With DFT-PBEsol, we obtain for N migration by the vacancy mechanism in monoclinic HfO2 (space group P21/c) (path: the lowest for long-range travel along one line, on O's site, paired with a vacancy of O, charge -1) (remark: not checked against measurements) an activation energy for migration of 2.93 eV.

With r2SCAN-D4//PBE0-D3(BJ), we obtain for the gas-phase reaction SeEt2 → SeEt + Et a BDE_298 of 244.8 kJ mol⁻¹.

Calculations on cubic Li-Ag-Al compound LiAg2Al (space group Fm-3m) (r2SCAN structure) with LAK yield an average Fermi velocity of 13.1 ×10⁵ m/s.

With a collision-limit estimate on r2SCAN-D4//PBE0-D3(BJ) with Lindemann falloff, we obtain for the gas-phase reaction CH3NC(CH3)NCH2 → CH3C(N)NCH2 + CH3 (remark: not checked against measurements) a decadic logarithm of the maximum rate coefficient in s⁻¹ at 300 °C in 100 Pa of N2 of -7.3.

Calculations on AlH2I adsorbed on Al-terminated θ-CuAl2(001) with rev-vdW-DF2 (remark: this method missed its lab check on binding energies) yield a free energy of adsorption with harmonic vibrational contributions at 200 °C and 10 Pa of -0.59 eV, a free energy of adsorption with harmonic vibrational contributions at 300 °C and 10 Pa of -0.32 eV and a free energy of adsorption with harmonic vibrational contributions at 400 °C and 10 Pa of -0.05 eV.

Calculations on W(CH3NCH2)(N(CH3)2) on W(110) with rev-vdW-DF2 yield an adsorbate net charge from Bader charge analysis of -0.95 e, a work function change upon adsorption at one adsorbate per 1.14 nm² of -1.28 eV and a highest unscaled harmonic adsorbate frequency ω_max of 2999 1/cm.

With DD-RSH-CAM, we obtain for interstitial chromium in rhombohedral ordered PbZr0.5Ti0.5O3 (space group R3m) (remark: this charge state isn't settled) a nearest-neighbour Cr–O distance, charge state +6 of 1.79 Å, a nearest-neighbour Cr–O distance, charge state +4 of 1.82 Å, a nearest-neighbour Cr–O distance, charge state +3 of 1.92 Å and a nearest-neighbour Cr–O distance, charge state +2 of 1.98 Å.

With scalar-relativistic MP2, we obtain for a two-atom system of uncharged H and Pt in free space (lowest electronic state found, relative to the separate atoms) (remark: not checked against measurements; lacks spin-orbit coupling, which matters here) an E_int at R = 0.45 Å of 179.9 eV, an E_int at R = 0.5 Å of 130.4 eV, an E_int at R = 0.6 Å of 70.15 eV, an E_int at R = 0.7 Å of 38.18 eV, an E_int at R = 0.8 Å of 20.29 eV and an E_int at R = 0.9 Å of 9.890 eV.

With DFT (r2SCAN), we obtain for P63mc 4H-SiC with 2.78% N occupancy of the C sublattice (1.3×10²¹ cm⁻³) (periodic array of neutral dopants, site beside 4 Si (hexagonal), at the undoped r2SCAN lattice, site symmetry 3m, no spin-orbit coupling) (remark: not checked against measurements; another form is close in energy, and other methods may prefer it) a Fermi level position above the CBM of 0.325 eV.

With r2SCAN+rVV10, we obtain for wurtzite Al0.67Sc0.33N carrying Hf on the cation sublattice at 2.08% site occupancy and C on the anion sublattice at 2.08% site occupancy (stress-free, one quasi-random Al31Sc16HfCN47 cell) a longitudinal acoustic velocity along c (open circuit) of 8.49 km/s.

Calculations on tetragonal Os-Al compound Os2Al3 (space group I4/mmm) (averaged over orientations, single crystal with fully diffuse surfaces) with r2SCAN+SOC + a Boltzmann size-effect model (remark: not checked against measurements; its bulk resistivity comes from a calculation that missed its lab check) yield a 295 K resistivity of a square nanowire, 5 nm × 5 nm cross-section of 84.4 μΩ cm, a 295 K resistivity of a square nanowire, 10 nm × 10 nm cross-section of 57.2 μΩ cm, a 295 K resistivity of a square nanowire, 20 nm × 20 nm cross-section of 43.7 μΩ cm and a 295 K resistivity of a square nanowire, 50 nm × 50 nm cross-section of 36.1 μΩ cm.

With DFT (r2SCAN), we obtain for an In atom (bonded to 6 O; 3.60 Å from the defect) at an O vacancy (charge +2; the missing O was bonded to 3 In; nearest metals In at 2.0 Å, In at 2.3 Å, In at 2.7 Å, In at 3.2 Å and In at 3.3 Å) in amorphous In-Zn mixed oxide with a molar In-to-Zn ratio of 5:1 (remark: such values missed their lab check, which had only other elements; a learned potential made the glass) a ¹¹⁵In C_Q of 205 MHz and an asymmetry parameter η of the electric field gradient tensor of 0.69.